Simulation summary

When Ba2SrI6 (P-62m, no. 189) (under uniaxial strain of -0.8% in the [11-20] direction) is calculated with HSE06, the computed smallest direct gap is 3.821 eV, the energy relative to the unstrained cell is 0.183 meV/atom and the uniaxial stress, positive in tension is -0.178 GPa.

When Lu3AlO6 (Cmc21, no. 36) (biaxial ε_∥ = +2.4%, (100) plane) is calculated with PBEsol, the computed smallest direct gap is 3.912 eV.

When Na2UF8 (I4/mmm) (+2.4% biaxial strain in the (001) plane) is calculated with r2SCAN, the computed smallest direct gap is 3.212 eV.

We ran M06-SX on Al6NP4As (P3m1, no. 156) (at a pressure of 4 GPa) and found that its computed smallest direct gap is 1.220 eV and its median energy of the optical transitions is 6.035 eV.

When ScGe2SbTe5 (P3m1, no. 156) (at a pressure of 3 GPa) is calculated with HSE06, the computed smallest direct gap is 0.454 eV and the hole mass (harmonic mean over directions) is 0.072 m_e.

When Cu4ZrSnS6 (Cm, no. 8) is calculated with HSE06, the computed smallest direct gap is 1.051 eV.

When Ta2Co2AlBi (I-42d) is calculated with HSE06, the computed smallest direct gap is 1.395 eV.

We ran HSE06 on CdPb4S5 (I4/mmm, no. 139) (using the CdPb4Se5 cell parameters) and found that its computed smallest direct gap is 1.750 eV and its hole mass (harmonic mean over directions) is 0.298 m_e.

When PdTeO3 (P21/m, no. 11) is calculated with GW (G0W0@r²SCAN), the computed smallest direct gap is 2.101 eV and the median energy of the optical transitions is 6.683 eV.

When dry ice (CO2) (under uniaxial strain of +3% in the [110] direction) is calculated with HSE06+D3, the computed smallest direct gap is 8.527 eV.

We ran PBEsol on RbKH2I4 (I422, no. 97) (uniaxial ε_[100] = +3%, ε_⊥ = 0) and found that its computed smallest direct gap is 3.733 eV.

When Cs3AuGe4 (Pmmn, no. 59) is calculated with HSE06@PBE, the computed smallest direct gap is 1.419 eV.